Computed values

According to PET-OMat-S (machine-learned potential), Al4 Bi3 Sb1 W4 [Imm2] has a polycrystalline shear modulus in the Voigt-Reuss-Hill approximation of 94.62 GPa, an isotropic Young's modulus in the Voigt–Reuss–Hill (VRH) scheme of 228.5 GPa, a maximum zone-centre vibrational frequency of the computational cell of 307.7 cm-1 and an energy of mixing ΔE_mix (reference states: WAlBi and WAlSb, both in space group I4mm) of 6.771 meV per atom. According to PET-OMat-S (machine-learned potential), NiIrSi2 [Pmn21] has a polycrystalline shear modulus in the Voigt-Reuss-Hill approximation of 83.43 GPa, an isotropic Young's modulus in the Voigt–Reuss–Hill (VRH) scheme of 217.7 GPa, a polycrystalline Poisson's ratio ν (Hill average) of 0.305, a longitudinal sound velocity v_l (polycrystalline) of 5.617 km s⁻¹, a transverse sound velocity v_t of the polycrystalline aggregate of 2.977 km s⁻¹ and a Debye temperature Θ_D from the average sound velocity of 415.6 K. According to DFT (LDA), Cd1 Cl6 Cs2 Hg1 [Fm3̄m] (remark: doubtful: the cell is unstable against strain in DFT) has a polycrystalline shear modulus in the Voigt-Reuss-Hill approximation of 14.22 GPa, an isotropic Young's modulus in the Voigt–Reuss–Hill (VRH) scheme of 38.40 GPa, a polycrystalline Poisson's ratio ν (Hill average) of 0.350, a longitudinal sound velocity v_l (polycrystalline) of 3.575 km s⁻¹, a transverse sound velocity v_t of the polycrystalline aggregate of 1.718 km s⁻¹ and a Debye temperature Θ_D from the average sound velocity of 191.0 K. At the PET-OMat-S (machine-learned potential) level, diamond-cubic Ge shows a polycrystalline shear modulus in the Voigt-Reuss-Hill approximation of 41.93 GPa, an isotropic Young's modulus in the Voigt–Reuss–Hill (VRH) scheme of 100.5 GPa, an elastic stiffness coefficient c11 of 95.95 GPa, an elastic stiffness coefficient c12 of 35.33 GPa, an elastic stiffness coefficient c44 of 52.11 GPa and a polycrystalline Poisson's ratio ν (Hill average) of 0.198. In the lab, it shows a shear modulus of 52 GPa (diamond cubic, 300 K, square root of c44(c11-c12)/2 from single-crystal constants), a Young's modulus of 128 GPa, a C11 of 129 GPa (single crystal, 300 K), a C12 of 48.3 GPa (single crystal, 298 K), a C44 of 67.7 GPa (diamond structure, 298 K) and a Poisson's ratio of 0.28.